{"formula": "substitutional Se at the N dangling-bond site (two Si neighbours) close to the Si₃N₄/Al₀.₂₅Ga₀.₇₅N polar-face interfaces", "case": "3.3 Å into amorphous Si₃N₄ from interface 1 (metal-polar Al₀.₂₅Ga₀.₇₅N(0001)/Si₃N₄)", "xc": "DFT (r2SCAN)", "remark": "one site in one model; shallow levels aren't counted; the carrier is trapped on other atoms nearby", "stable charge state at the VBM of Al₀.₂₅Ga₀.₇₅N [e]": 1, "thermodynamically stable charge state at EF = E_CBM in Al₀.₂₅Ga₀.₇₅N [e]": 0.00}